First-principles data

Q: What does r2SCAN meta-GGA give for Cu2YbSr2O4Cl2 (space group I4/mmm, tetragonal)?
A: The computed band gap with spin-orbit coupling is 0.00 eV.

Q: What does r2SCAN meta-GGA give for Mg2Ir5GaB2 (space group P4/mbm)?
A: The computed band gap with spin-orbit coupling is 0.00 eV.

Q: What does r2SCAN meta-GGA give for AlPt15Mg4 (space group P4/mmm, tetragonal)?
A: The computed band gap with spin-orbit coupling is 0.00 eV.

Q: What does r2SCAN meta-GGA give for GaAu2La (space group P63/mmc, hexagonal)?
A: The computed band gap with spin-orbit coupling is 0.00 eV.

Q: What does HSE06 hybrid DFT give for SnLaSe (space group I4/mmm, tetragonal)?
A: The computed band gap with spin-orbit coupling is 0.00 eV.

Task: estimate the r2SCAN meta-GGA result for Ir3U2Si5 (space group Ibam, orthorhombic).
Answer: computed band gap with spin-orbit coupling 0.00 eV

Task: estimate the HSE06 hybrid DFT result for Mg2IrSb (space group P63/mmc).
Answer: computed band gap with spin-orbit coupling 0.00 eV

Q: What does r2SCAN meta-GGA give for Pd8Te (space group I4/mmm, tetragonal)?
A: The computed band gap with spin-orbit coupling is 0.00 eV.

Q: What does HSE06 hybrid DFT give for BiInPt (space group F-43m, cubic)?
A: The computed band gap with spin-orbit coupling is 0.00 eV.

Q: What does HSE06 hybrid DFT give for Sn3S4 (space group R-3m, rhombohedral)?
A: The computed band gap with spin-orbit coupling is 0.00 eV.

Task: estimate the r2SCAN meta-GGA result for GaAu5La6 (space group Immm, orthorhombic).
Answer: computed band gap with spin-orbit coupling 0.00 eV

Task: estimate the r2SCAN meta-GGA result for ScNp3U2P6 (space group C2/m, monoclinic).
Answer: computed band gap with spin-orbit coupling 0.00 eV